Calculated properties

formula	case	theory	remark	result
CaF2-type CoSi2	Ti_Co	DFT-r2SCAN	not checked against measurements	relaxation volume 10.8 Å^3; (dE_f/dε_∥)_min over orientations, (001) biaxial strain, tension positive -373 meV/%; biaxial strain coefficient of the defect formation energy ((001) plane, tensile positive), highest value over all orientations 27 meV/%; minimum ∂E_form/∂ε over orientations, uniaxial tension along [100] with lateral relaxation -117 meV/%; highest slope of formation energy vs. tensile strain among defect orientations, uniaxial stress along [100] 133 meV/%
cubic O3Y2	Sn_Y, lowest-energy structure taken separately for each charge	DFT-HSE06	not checked against measurements	relaxation volume at charge +1, Fermi level at the top of the valence band -8.1 Å^3; relaxation volume at charge +1, Fermi level at the bottom of the conduction band -3.4 Å^3; ∂E^f/∂ε_biax, (001) plane, tensile ε > 0, q = +1, EF = VBM 77 meV/%; strain derivative of the defect formation energy for uniaxial stress along [110] (tensile strain positive), charge state +1, EF at the VBM, minimum over defect orientations 21 meV/%; max. dE_f/dε over orientations (uniaxial stress ∥ [110], tensile ε > 0, q = +1, EF = E_VBM) 41 meV/%